First-principles data

compound  case  method  remark  result
Gd dopant on the Al sublattice at the (10-10)-plane 180° domain wall in wurtzite AlN  zigzag inversion domain boundary (IDB*), charge state q = 0, one defect per 185 Å² of wall, planar wall motion  PBEsol on r²SCAN+rVV10 geometries  not checked against measurements  barrier to the wall stepping through the defect in the more favorable direction 5.520 eV; activation energy of the single wall step that crosses the defect, taken in the harder direction 5.665 eV; maximum cumulative energy rise as the domain wall passes the defect, easier direction 5.648 eV; overall migration barrier of the domain wall past the defect in the harder direction 5.665 eV; clean-wall barrier for an equal wall area 5.594 eV
F in place of O at the 180° domain wall on (21-30) in wurtzite ZnO  an IDB* with a kink every 2½ cells, whose step moves those kinks, charge +1, one defect per 89 Å² of wall  LDA on r²SCAN+rVV10 geometries  not checked against measurements; uncorrected for its images' field, which can attract the wall  barrier to the wall stepping through the defect in the more favorable direction 0.337 eV; activation energy of the single wall step that crosses the defect, taken in the harder direction 0.339 eV; maximum cumulative energy rise as the domain wall passes the defect, easier direction 0.682 eV; overall migration barrier of the domain wall past the defect in the harder direction 0.727 eV
Na dopant on the Zn sublattice at the (21-30)-plane 180° domain wall in wurtzite ZnO  kinked IDB*, kink spacing 2½ cells, migrating by kink motion, charge state -1, one defect per 89 Å² of wall  r²SCAN+rVV10  not checked against measurements; uncorrected for its images' field, which can attract the wall  barrier to the wall stepping through the defect in the more favorable direction 0.389 eV; activation energy of the single wall step that crosses the defect, taken in the harder direction 0.392 eV; maximum cumulative energy rise as the domain wall passes the defect, easier direction 0.611 eV; overall migration barrier of the domain wall past the defect in the harder direction 0.657 eV
Cd dopant on the Zn sublattice at the (21-30)-plane 180° domain wall in wurtzite ZnO  kinked IDB*, kink spacing 2½ cells, migrating by kink motion, charge state 0, one defect per 89 Å² of wall  r²SCAN+rVV10  not checked against measurements  barrier to the wall stepping through the defect in the more favorable direction 0.414 eV; activation energy of the single wall step that crosses the defect, taken in the harder direction 0.416 eV; maximum cumulative energy rise as the domain wall passes the defect, easier direction 0.569 eV; overall migration barrier of the domain wall past the defect in the harder direction 0.605 eV; clean-wall barrier for an equal wall area 0.491 eV
Y substituting for Hf at the 180° domain wall on (010) in ferroelectric orthorhombic (Pca2_1) HfO2  with the tetragonal pattern reversed and the polar layers in register, which is locally Pbca, at -2% biaxial strain across the polar axis, charge -1, defect at (0, 0, 0) of the non-polar parent's cell, one defect per 52 Å² of wall, wall moving with oxygen crossing the cation plane  r²SCAN on r²SCAN+rVV10 geometries  not checked against measurements; uncorrected for its images' field, which can attract the wall  barrier to the wall stepping through the defect in the more favorable direction 0.866 eV; activation energy of the single wall step that crosses the defect, taken in the harder direction 0.926 eV; maximum cumulative energy rise as the domain wall passes the defect, easier direction 0.890 eV; overall migration barrier of the domain wall past the defect in the harder direction 0.926 eV